Calculated properties

At the HSE06 level, W5MoAl2 (P-4m2) shows a density of states within about 0.4 eV of the Fermi level of 0.327 states/eV per atom.
According to r2SCAN+SOC, the V_{Nb}^{0} defect (site 3 of 3) in TaNbCN (P3m1, No. 156) (48 atoms per supercell) has a density of states within about 0.4 eV of the Fermi level of 0.336 states/eV per atom.
At the r²SCAN level, the Ta_{Hf}^{0} defect in HfTa2C2 (Immm, No. 71) (35 atoms per supercell) shows a density of states within about 0.4 eV of the Fermi level of 0.310 states/eV per atom.
At the HSE06 level, the Cu_{Cr} defect in L12 CrPt3 (Pm-3m, No. 221) (1-in-8 replacement) shows a density of states within about 0.4 eV of the Fermi level of 0.761 states/eV per atom, a spin polarisation near the Fermi level of 25.04 % and a largest spin moment on one atom of 3.418 μB.
According to r²SCAN, MgPd6Ag5 (C2/m, No. 12) has a density of states within about 0.4 eV of the Fermi level of 0.401 states/eV per atom.
According to r2SCAN+D3(BJ), the V_{Se}^{0} defect (site 1 of 6) in Hf5S2Se6Te2 (P3m1, No. 156) (45 atoms per supercell) has a density of states within about 0.4 eV of the Fermi level of 0.288 states/eV per atom.
According to HISS, the V_{Nb}^{0} defect (site 6 of 7) in Nb13W3 (Amm2, No. 38) (32 atoms per supercell) has a density of states within about 0.4 eV of the Fermi level of 0.906 states/eV per atom.
According to HSE06, the Hf_{Zr} defect (next to 6 C) in Zr8In2C3N3 (P-3m1, No. 164) (1-in-24 replacement) (remark: doubtful) has a density of states within about 0.4 eV of the Fermi level of 0.207 states/eV per atom.
At the WC level, Y6AsSe5 (C2/m, No. 12) shows a density of states within about 0.4 eV of the Fermi level of 0.434 states/eV per atom.
According to SCAN+rVV10, Zn substituting for Ge (site 2 of 3) in Y2AgNi3Ge4 (C222) (1 in 12) has a density of states within about 0.4 eV of the Fermi level of 0.462 states/eV per atom.
At the PBEsol level, the Zr_{La} defect in LaRuAsO (P4/nmm, No. 129) (25% Zr-doped) shows a density of states within about 0.4 eV of the Fermi level of 0.261 states/eV per atom.
According to r²SCAN, the Cr_{Fe} defect in FeRh2Se4 (P-1, No. 2) (1-in-4 replacement) has a density of states within about 0.4 eV of the Fermi level of 0.314 states/eV per atom, a net spin moment of the cell of 0.015 μB and a largest spin moment on one atom of 3.328 μB.
At the r²SCAN level, TaRh3Co3Al (Amm2, No. 38) shows a density of states within about 0.4 eV of the Fermi level of 0.955 states/eV per atom.
At the r²SCAN level, InCr4CoSe8 (F-43m, No. 216) shows a density of states within about 0.4 eV of the Fermi level of 0.285 states/eV per atom, a spin polarisation near the Fermi level of 88.79 % and a largest spin moment on one atom of 3.164 μB.
At the LDA level, the Se_{Te}^{0} defect (site 1 of 2) in Nb2SSeTe2 (P3m1, No. 156) (24 atoms per supercell) (remark: doubtful: the cells may differ in a second way, such as a distortion that only some of them made, so their differences needn't come from the stated change) shows a density of states within about 0.4 eV of the Fermi level of 0.678 states/eV per atom.
According to r²SCAN, the Bi_{Sb} defect in Cu3SbTe4 (Pmn21, No. 31) (1-in-4 replacement) has a density of states within about 0.4 eV of the Fermi level of 0.427 states/eV per atom.
According to optB88-vdW, the Cu_{Ta} defect (site 2 of 2) in 4H(b)-TaSe2 (1-in-12 replacement) has a density of states within about 0.4 eV of the Fermi level of 0.582 states/eV per atom.
At the HSE06 level, the Cd_{Sb} defect in Nb5Ge2Sb (Fmmm, No. 69) (1-in-4 replacement) shows a density of states within about 0.4 eV of the Fermi level of 0.381 states/eV per atom.
At the HSE06 level, the O_{N} defect (site 2 of 4) in HfZr6N7 (I4/mmm, No. 139) (14.3% O-doped) shows a density of states within about 0.4 eV of the Fermi level of 0.294 states/eV per atom.
At the HSE06 level, the Ag_{In} defect in rock-salt InP (6.25% Ag-doped) shows a density of states within about 0.4 eV of the Fermi level of 0.352 states/eV per atom.
According to PBEsol, Ti4RuNi3Si4 (Pm) has a density of states within about 0.4 eV of the Fermi level of 0.693 states/eV per atom.
According to r2SCAN+D3(BJ), ordered FeS0.5Te0.5 (P4mm, No. 99) has a density of states within about 0.4 eV of the Fermi level of 0.697 states/eV per atom.
At the r2SCAN+D3(BJ) level, the Sr_{La} defect in LaIr2Zn2B (P4/mmm, No. 123) (1-in-4 replacement) shows a density of states within about 0.4 eV of the Fermi level of 0.285 states/eV per atom.
According to PBEsol, the Ag_{Ni} defect in RhNi2Al3 (P4/mmm, No. 123) (1-in-8 replacement) has a density of states within about 0.4 eV of the Fermi level of 0.391 states/eV per atom.
At the LDA level, the V_{Pt}^{0} defect in IrPtSi (F-43m, No. 216) (48 atoms per supercell) shows a density of states within about 0.4 eV of the Fermi level of 0.366 states/eV per atom.
At the WC level, the V_{Hf}^{0} defect (next to 6 N) in HfNbCN (P3m1, No. 156) (32 atoms per supercell) shows a density of states within about 0.4 eV of the Fermi level of 0.323 states/eV per atom.
At the PBEsol level, Cu substituting for Pb (site 1 of 2) in Pb2ZrNbO6 (R3m) (1 in 8) shows a density of states within about 0.4 eV of the Fermi level of 0.317 states/eV per atom.
At the SCAN+rVV10 level, a neutral Sn-on-Mn antisite in Mn2Pd4InSn (R-3m) (32-atom cell) shows a density of states within about 0.4 eV of the Fermi level of 0.359 states/eV per atom, a spin polarisation near the Fermi level of -18.02 %, a net spin moment of the cell of 30.03 μB and a largest spin moment on one atom of 4.132 μB.
According to PBEsol+SOC, NiAl2O4 (Fd-3m) has a density of states within about 0.4 eV of the Fermi level of 0.431 states/eV per atom, a largest spin moment on one atom of 1.557 μB and a largest orbital moment on one atom, in size of 0.234 μB.
At the LDA level, the Pb_{In} defect in ordered Ag3In0.5Al0.5 (R-3, No. 148) (1-in-4 replacement) shows a density of states within about 0.4 eV of the Fermi level of 0.276 states/eV per atom.
At the PBEsol level, a neutral Sb interstitial in La5PSb4 (I4/mmm) (30-atom cell) shows a density of states within about 0.4 eV of the Fermi level of 0.322 states/eV per atom.
At the PBEsol level, Br substituting for Se (site 1 of 8) in a sheet of HfTa2TiSe8 (1 in 32) shows a density of states within about 0.4 eV of the Fermi level of 0.357 states/eV per atom.